Simulation summary

Calculations on CaF2 (space group Pnma) (-1% uniaxial strain along [010]) with PBEsol+D3(BJ) yield a hole mass (harmonic mean over directions) of 2.198 m_e. Calculations on cubic perovskite TiBaO₃ (+2.4% biaxial strain in (001), no Poisson relaxation) with GW (G0W0 from PBE) yield a calculated smallest direct gap of 2.953 eV. In the lab, unstrained TiBaO3 (Pm-3m) shows a band gap of 3.41 eV (thermal gap from high-temperature equilibrium conductivity (above 600 C), conductivity minimum vs PO2).